First-principles data

coesite (SiO2) [C2/c]
functional: r²SCAN
energy given off in reacting with ice: 0.00 eV per molecule
mass that the first step takes up from ice: 0.00 %

triclinic Ga₂SiO₅ [P1̄]
functional: r²SCAN
remark: the crystal is unstable
energy given off in reacting with ice: 0.41 eV per molecule

wollastonite (CaSiO₃) [P1̄]
functional: r²SCAN
energy given off in reacting with ice: 0.02 eV per molecule
mass that the first step takes up from ice: 5.2 %

monoclinic BeSi₂O₅ [P2/c]
functional: r²SCAN
remark: the crystal is unstable
energy given off in reacting with ice: 0.68 eV per molecule

cubic SrLaAlSiO₆ [F4̄3m]
functional: r²SCAN
remark: the crystal is unstable
energy given off in reacting with ice: 2.21 eV per molecule